At the HSEsol level, a neutral vacancy on the P sublattice (V_P) (next to 4 Al) in orthorhombic InGaAl4P6 (C222) (supercell size: 24 atoms) (remark: doubtful) shows a net magnetic moment of the simulation cell (spin only) of 0.250 μ_B and a highest spin magnetic moment among all atomic sites of 0.018 μ_B. According to DFT (PBEsol), a N atom occupying an O lattice site (N_O) in anatase-type SnO2 (1-in-20 replacement) has a net magnetic moment of the simulation cell (spin only) of 1 μ_B and a highest spin magnetic moment among all atomic sites of 0.682 μ_B. According to optB88-vdW, neutral F at an interstitial site (F_i) in rhombohedral Li2MgMn3O8 (R-3m) (supercell size: 28 atoms) has a net magnetic moment of the simulation cell (spin only) of 17 μ_B and a highest spin magnetic moment among all atomic sites of 2.647 μ_B. According to DFT-LDA, Li substituting for Be in BeGeP2 (I-42d) (1 in 8) (remark: doubtful) has a net magnetic moment of the simulation cell (spin only) of 0.005 μ_B and a highest spin magnetic moment among all atomic sites of 0.001 μ_B. At the PBE+D3 level, a neutral vacancy on the C sublattice (V_C) in 2H-SiC (P63mc) (36-atom simulation cell, +1.5% equibiaxial strain parallel to (0001)) (remark: doubtful) shows a net magnetic moment of the simulation cell (spin only) of 0.221 μ_B and a highest spin magnetic moment among all atomic sites of 0.057 μ_B. According to DFT (PBEsol), an I atom occupying a Se lattice site (I_Se) (site 1 of 3) in trigonal W2Se3Te (P-3m1) (1-in-18 replacement) (remark: doubtful: the moment doesn't fit the electron count, so bands are partly filled on this k-mesh) has a net magnetic moment of the simulation cell (spin only) of 0.546 μ_B and a highest spin magnetic moment among all atomic sites of 0.108 μ_B. According to PBE+D4, a P atom occupying an O lattice site (P_O) in rhombohedral Al2O3 (R-3) (1-in-24 replacement) has a net magnetic moment of the simulation cell (spin only) of 1 μ_B and a highest spin magnetic moment among all atomic sites of 0.750 μ_B. At the DFT (PBE) level, a neutral O self-interstitial (O_i) in tausonite (SrTiO3) (supercell size: 40 atoms) shows a net magnetic moment of the simulation cell (spin only) of 2 μ_B and a highest spin magnetic moment among all atomic sites of 1.088 μ_B. According to hybrid DFT (HSE06), a neutral vacancy on the In sublattice (V_In) in rhombohedral Y3InN4 (R-3m) (+1.2% biaxial strain in the (0001) plane (cubic {111}), 32-atom supercell) (remark: doubtful) has a net magnetic moment of the simulation cell (spin only) of 3 μ_B. At the DFT-LDA level, a Ta atom occupying a Hf lattice site (Ta_Hf) in rhombohedral HfSiC2 (R3m) (1-in-7 replacement) (remark: doubtful) shows a net magnetic moment of the simulation cell (spin only) of 0.001 μ_B and a highest spin magnetic moment among all atomic sites of 0.000 μ_B. At the hybrid DFT (HSE06) level, a Sn atom occupying a Ga lattice site (Sn_Ga) (next to 1 As and 3 P) in trigonal Ga3PAsSb (P3m1) (1-in-12 replacement) (remark: doubtful) shows a net magnetic moment of the simulation cell (spin only) of 0.000 μ_B and a highest spin magnetic moment among all atomic sites of 0.000 μ_B. According to RPBE, a Ge atom occupying an As lattice site (Ge_As) in lucabindiite (KAs4O6Cl) (1-in-12 replacement) has a net magnetic moment of the simulation cell (spin only) of 1 μ_B and a highest spin magnetic moment among all atomic sites of 0.435 μ_B. At the PW91 level, P substituting for S (next to 3 Mg and 1 Zn) in Mg2CdZnS4 (Pm) (1 in 16) (remark: doubtful) shows a net magnetic moment of the simulation cell (spin only) of 1 μ_B. According to DFT-LDA, a vanadium atom occupying a Sn lattice site (site 1 of 3) in monoclinic Sn3Ge2SiN8 (Pm) (V doping level: 11.1%) (remark: doubtful: the moment doesn't fit the electron count, so bands are partly filled on this k-mesh) has a net magnetic moment of the simulation cell (spin only) of 0.889 μ_B and a highest spin magnetic moment among all atomic sites of 0.878 μ_B. At the DFT (r2SCAN) level, a neutral vacancy on the Mn sublattice (V_Mn) in ilmenite-type MnSnO3 (supercell size: 40 atoms) shows a net magnetic moment of the simulation cell (spin only) of 3 μ_B and a highest spin magnetic moment among all atomic sites of 4.149 μ_B. At the HSE06+D3(BJ) level, an Al atom occupying a Si lattice site (Al_Si) in beta-Si3N4 (Al doping level: 16.7%) (remark: doubtful) shows a net magnetic moment of the simulation cell (spin only) of 0.994 μ_B. At the DFT (PBEsol) level, a Fe atom occupying a Mn lattice site (Fe_Mn) in trigonal MnTe (P-3m1) (1-in-18 replacement) (remark: doubtful) shows a net magnetic moment of the simulation cell (spin only) of 1.234 μ_B. According to DFT (PBEsol), a neutral Al antisite on the As site (Al_As) (site 1 of 3) in monoclinic Al2Ga2PAs3 (Pm) (supercell size: 32 atoms) (remark: doubtful: the moment doesn't fit the electron count, so bands are partly filled on this k-mesh) has a net magnetic moment of the simulation cell (spin only) of 0.888 μ_B and a highest spin magnetic moment among all atomic sites of 0.067 μ_B. At the DFT (PBE) level, a Ta atom occupying a Te lattice site (Ta_Te) in rhombohedral Ni3TeO6 (R3) (1-in-4 replacement) (remark: doubtful: the moment doesn't fit the electron count, so bands are partly filled on this k-mesh) shows a net magnetic moment of the simulation cell (spin only) of 8.555 μ_B and a highest spin magnetic moment among all atomic sites of 1.585 μ_B. At the DFT (PBEsol) level, a neutral vanadium antisite on the Ga site in rhombohedral GaVC2 (R3m) (supercell size: 28 atoms) shows a net magnetic moment of the simulation cell (spin only) of 0.013 μ_B and a highest spin magnetic moment among all atomic sites of 0.002 μ_B. At the DFT (PBEsol) level, a Li atom occupying a Zn lattice site (Li_Zn) in trigonal Mg4CdZnO6 (P-3m1) (1-in-4 replacement) (remark: doubtful) shows a net magnetic moment of the simulation cell (spin only) of 0.495 μ_B and a highest spin magnetic moment among all atomic sites of 0.044 μ_B. At the DFT (PBE) level, a neutral vacancy on the N sublattice (V_N) in trigonal AlBNP (P3m1) (biaxially strained by -1% in the (0001) plane (ordered-cell indices), supercell of 36 atoms) (remark: doubtful) shows a net magnetic moment of the simulation cell (spin only) of 0.480 μ_B and a highest spin magnetic moment among all atomic sites of 0.075 μ_B. At the DFT (PBE) level, Ru substituting for Co in CsCl-type CoSi (Pm-3m) (1 in 16) (remark: doubtful) shows a net magnetic moment of the simulation cell (spin only) of 8.991 μ_B. According to DFT (PBEsol), a neutral F interstitial in HfZr3O8 (I-42m) (24-atom cell) has a net magnetic moment of the simulation cell (spin only) of 1 μ_B and a highest spin magnetic moment among all atomic sites of 0.314 μ_B. According to TASK, a Bi atom occupying a Ti lattice site (Bi_Ti) in hexagonal TiSiC2 (P63mc) (Bi doping level: 25%) has a net magnetic moment of the simulation cell (spin only) of 1 μ_B and a highest spin magnetic moment among all atomic sites of 0.274 μ_B. At the revPBE level, a neutral vacancy on the Ga sublattice (V_Ga) in rhombohedral InGaO3 (R-3) (supercell size: 40 atoms) shows a net magnetic moment of the simulation cell (spin only) of 3 μ_B and a highest spin magnetic moment among all atomic sites of 0.480 μ_B. At the SCAN level, a N atom occupying an O lattice site (N_O) in B3 ZnO (N doping level: 6.25%) shows a net magnetic moment of the simulation cell (spin only) of 0.985 μ_B and a highest spin magnetic moment among all atomic sites of 0.159 μ_B. At the DFT (PBEsol) level, a neutral H interstitial in tetragonal BaTiO3 (P4mm) (40-atom cell) shows a net magnetic moment of the simulation cell (spin only) of 1 μ_B and a highest spin magnetic moment among all atomic sites of 0.290 μ_B. According to DFT (PBE), a neutral vacancy on the Ga sublattice (V_Ga) (site 2 of 3) in tetragonal InGa6AlN8 (P-42m) (supercell size: 32 atoms) (remark: doubtful: the moment doesn't fit the electron count, so bands are partly filled on this k-mesh) has a net magnetic moment of the simulation cell (spin only) of 1.659 μ_B and a highest spin magnetic moment among all atomic sites of 0.422 μ_B. At the DFT-LDA level, a neutral vacancy on the Ga sublattice (V_Ga) in rhombohedral GaAlO3 (R32) (supercell size: 40 atoms) shows a net magnetic moment of the simulation cell (spin only) of 3 μ_B and a highest spin magnetic moment among all atomic sites of 0.282 μ_B. According to revTPSS, Bi substituting for Ti in Sn2TiO4 (P42/mbc) (1 in 4) (remark: doubtful) has a net magnetic moment of the simulation cell (spin only) of 0.352 μ_B and a highest spin magnetic moment among all atomic sites of 0.034 μ_B. According to DFT-LDA, a neutral K antisite on the Sb site (K_Sb) in orthorhombic K2SbNbO6 (Pmm2) (supercell size: 40 atoms) (remark: doubtful: the moment doesn't fit the electron count, so bands are partly filled on this k-mesh) has a net magnetic moment of the simulation cell (spin only) of 1.652 μ_B and a highest spin magnetic moment among all atomic sites of 0.241 μ_B.